Simulation summary

## indium phosphide (InP), Na substitutional on In, charge -1, spin 1/2, about C3v symmetry, nucleus: In with 4 P at 2.55 to 2.57 Å, 2.56 Å from the atom with the most spin, mean of 3 alike
DD-PBE0 on HSE06 geometries results
remark: the isotropic part lacks core polarization
indium-115 isotropic HFC constant: -87.9 MHz
axial component of the ¹¹⁵In hyperfine tensor, (A∥ − a_iso)/2: -2.68 MHz